Computed values

r²SCANh run on Bi4Ge5O14(BO3)F (P1) finished: average volume per atom = 14.7 Å3/atom
r2SCAN run on Lu3Mg2Ga2TaO12 (I41/a) finished: magnetization M = 0.00 μB per atom